Calculated properties

| formula | symmetry | method | bulk modulus B0 [GPa] |
|---|---|---|---|
| ScHf2P2 | P4/mbm | r2SCAN meta-GGA | 138 |
| CuMn2Fe3(PO4)6 | P1 | r2SCAN+U | 112 |
| CaYPd5Si2 | P4/mmm | r2SCAN meta-GGA | 121 |
| Fe3Ni12Ga | P4/mmm | r2SCAN meta-GGA | 208 |
| ScFe4Sn6 | I-42m | r2SCAN meta-GGA | 76 |
| ScZr | Pnma | r2SCAN meta-GGA | 76 |
| Zn(H2PO2)2·H2O | P2_1/c | r2SCAN meta-GGA | 35 |
| Cs3PSe4 | Pnma | r2SCAN+rVV10 | 17 |
| ScRhGe | P-62m | r2SCAN meta-GGA | 154 |
| Sr3In2Ga4 | C2/m | r2SCAN meta-GGA | 42 |
| ZrTi6Sb6 | P6/mmm | r2SCAN meta-GGA | 105 |
| K3Eu(PO4)2 | P21/m | r2SCAN meta-GGA | 57 |
| Ti4Co4Si7 | I4/mmm | r2SCAN meta-GGA | 199 |
| La4Co3Al16 | P4/mmm | r2SCAN meta-GGA | 86 |
| LaAg4Al2 | I4/mmm | r2SCAN meta-GGA | 94 |
| Tb2InGe2 | P4/mbm | r2SCAN meta-GGA | 74 |
| K2Ti2O5 | C2/m | r2SCAN meta-GGA | 69 |
| Sr6Ag2Zn | Fmmm | r2SCAN meta-GGA | 20 |
| TiCoPtGa | F-43m | r2SCAN meta-GGA | 190 |
| MoGe | P2_13 | r2SCAN meta-GGA | 201 |
| Sr2Pd3Ga4Sn | P-4m2 | r2SCAN meta-GGA | 79 |
| MgMo2O2(PO4)2 | P-1 | r2SCAN+U | 109 |
| K2CaYbBi2 | P-4m2 | r2SCAN+rVV10 | 19 |
| SbTeSe | C2/m | r2SCAN+rVV10 | 26 |
| V2MoPd | P4/nmm | r2SCAN meta-GGA | 211 |
| Ag4(SO4)Te | P2_13 | r2SCAN meta-GGA | 44 |
| Ir2ZnB | P6_3/mmc | r2SCAN meta-GGA | 257 |
| α-oxalic acid (C2H2O4) | - | r2SCAN+rVV10 | 24 |
| Ni2PdF6 | P4_2/mnm | r2SCAN+U | 115 |
| SrHf(PO4)2 | C2/m | r2SCAN meta-GGA | 68 |
| W3Mo | P2/m | r2SCAN meta-GGA | 309 |
| ZrNb2AlB8 | P6/mmm | r2SCAN meta-GGA | 242 |